First-principles data

Crystal	Symmetry	Case	Functional	Remark	Heat of formation [eV/atom]	expt.
Mg<sub>2</sub>AlNbO<sub>6</sub>	R3	-	MS2	doubtful: it includes the strain energy of another functional's geometry	-2.85	-
Rh<sub>2</sub>CoNiTi<sub>3</sub>Al	Amm2	-	DFT (PBEsol)	-	-0.62	-
Hf<sub>4</sub>CN<sub>2</sub>	I-4m2	-	DFT (PBEsol)	-	-1.42	-
YRu<sub>2</sub>P<sub>2</sub>	I4/mmm	-	MACE-MPA-0 (machine-learned potential)	-	-1.04	-
Ge<sub>2</sub>SiN<sub>4</sub>	P2<sub>1</sub>/m	-	DFT (PBEsol)	-	-0.62	-
Sb<sub>6</sub>Te<sub>5</sub>Se	P3m1	-	DFT-LDA	-	-0.12	-
Cs2NbSbO6	Fm-3m	-	rSCAN	doubtful: it includes the strain energy of another functional's geometry	-1.97	-
RuIr	C2/m	-	r2SCAN meta-GGA	doubtful: it includes the strain energy of another functional's geometry	-0.01	-
TiGaO<sub>3</sub>	R3c	-	DFT (PBE)	doubtful: it includes the strain energy of another functional's geometry	-2.23	-
Hg3Zn3TeS2Se3	P31m	-	PET-OMAD-S+D3(BJ) (machine-learned potential)	-	-0.36	-
Sn2SiGeO8	P1	-	DFT (PBE)	-	-1.74	-
WSiC<sub>2</sub>	R3m	-	r2SCAN meta-GGA	doubtful: it includes the strain energy of another functional's geometry	0.26	-
GeSb2S4	R3m	-	r2SCAN meta-GGA	doubtful: it includes the strain energy of another functional's geometry	-0.19	-
Cd2Zn8TeS5Se4	Pm	-	r2SCAN meta-GGA	doubtful: it includes the strain energy of another functional's geometry	-0.81	-
FeB-type HfSi	Pnma	-	DFT (PBEsol)	-	-0.90	formation enthalpy = -142 kJ/mol (298 K)
TaMo<sub>2</sub>SnS<sub>8</sub>	P-6m2	-	PBE+D3(BJ)	-	-0.80	-
Be<sub>2</sub>TeSe	Cm	-	DFT-LDA	-	-0.56	-
BaSrCa<sub>8</sub>	P4/m	-	DFT-LDA	doubtful: it includes the strain energy of another functional's geometry	0.04	-
Sb<sub>2</sub>Se<sub>3</sub>	Pnma	-	vdW-DF-cx	doubtful: it includes the strain energy of another functional's geometry	-0.28	formation enthalpy = -127.7 kJ/mol (298 K)
YPd2Sb2	P4/nmm	-	DFT (PBE)	-	-0.72	-
Sn<sub>2</sub>GeSi<sub>21</sub>	Cm	-	revPBE	doubtful: it includes the strain energy of another functional's geometry	0.08	-
CaAgGaSb<sub>2</sub>	P3m1	-	PET-OMAD-S (machine-learned potential)	-	-0.35	-
TiMoN	I-4m2	-	optB88-vdW	doubtful: it includes the strain energy of another functional's geometry	-0.95	-
TaWS<sub>4</sub>	Pmma	2D sheet, 1-layer	PET-OMAD-S (machine-learned potential)	doubtful: it includes the strain energy of another functional's geometry	-1.01	-
TaNbN<sub>2</sub>	P321	-	vdW-DF-cx	doubtful: it includes the strain energy of another functional's geometry	-1.39	-
InScO<sub>3</sub>	C2/m	-	DFT-LDA	doubtful: it includes the strain energy of another functional's geometry	-2.79	-
Ti<sub>8</sub>C<sub>2</sub>SeS	C222	-	DFT (PBE)	-	-0.51	-
Sc2InN3	P21/m	-	PET-OMat-S (machine-learned potential)	-	-1.20	-
Nb<sub>4</sub>C<sub>3</sub>	R-3m	-	DFT (PBEsol)	-	-0.63	-
TaNb3O8	Cmmm	-	MACE-MPA-0 (machine-learned potential)	-	-2.65	-
In<sub>6</sub>AlGaP<sub>2</sub>Sb<sub>6</sub>	Imm2	-	MS2	doubtful: it includes the strain energy of another functional's geometry	-0.11	-
InGaSb2	Cm	-	PET-OMat-S (machine-learned potential)	-	-0.11	-